{"formula": "low-density amorphous structure of InGaZnO4 at 5.24 grams per cubic centimetre", "case": "interstitial H (charge 0; as H on metal; nearest metals Zn at 1.8 Å, In at 2.4 Å, Zn at 2.6 Å, In at 2.7 Å and Zn at 2.8 Å)", "xc": "HSE06 on r2SCAN geometries", "remark": "not checked against measurements; a learned potential made the glass; the structure isn't a minimum in HSE06; this form is never the stable one in HSE06", "rms EPR linewidth ΔB_rms (whole pattern, In, Ga and H hyperfine structure) [mT]": 20.1, "overall ESR hyperfine broadening from In, Ga and H nuclei (standard deviation σ, single dominant nucleus excluded) [mT]": 12.2, "spin PR (fraction of the ~170-atom supercell)": 0.034}
{"formula": "amorphous Ga2O3", "case": "O vacancy holding one H (charge 0; as H on metal; the missing O was bonded to 3 Ga; nearest metals Ga at 1.7 Å, Ga at 1.8 Å, Ga at 2.4 Å, Ga at 3.0 Å and Ga at 3.2 Å)", "xc": "HSE06 on r2SCAN geometries", "remark": "not checked against measurements; a learned potential made the glass; this form is never the stable one in HSE06", "rms EPR linewidth ΔB_rms (whole pattern, In, Ga and H hyperfine structure) [mT]": 65.9, "overall ESR hyperfine broadening from In, Ga and H nuclei (standard deviation σ, single dominant nucleus excluded) [mT]": 45.8, "spin PR (fraction of the ~180-atom supercell)": 0.037}